Calculated properties

CuAu-ordered GaInP₂ in P-4m2 by PW91 (remark: doubtful: it includes the strain energy of another functional's geometry) => ΔE_mix vs. F-43m InP and F-43m GaP 25.11 meV per atom
GaIn₃P₄ in P-43m by PET-MAD-S 1.6+D3(BJ) (machine-learned potential) => ΔE_mix vs. F-43m InP and F-43m GaP 17.47 meV per atom
luzonite-type Ga₃InP₄ in P-43m by PET-OMAD-S (machine-learned potential) => ΔE_mix vs. F-43m InP and F-43m GaP 18.98 meV per atom